Crystal; Space group; Case; Method; Remark; Result
La2Rh2In; P4/mbm; -; r2SCAN; -; ΔE_f -0.78 eV per atom
Y2Ag3BiS6(100); C2/m; YAgS2-terminated, with YAgS2 beneath, from the bulk band edges; HSE06; -; conduction band minimum below the vacuum level 3.21 eV
Lu2Sn2O7; Fd-3m; interstitial O; HSE06; further charges may be stable; "(0/2-) defect level above the top of the valence band 1.86 eV; (0/2-) defect level below the bottom of the conduction band 2.56 eV"
SnB2O3F2; P31m; Be on B's site; r²SCAN+rVV10 with HSE06 band edges; further charges may be stable; "number of unpaired electrons (q = 0) 1; number of unpaired electrons (q = -1) 0.00"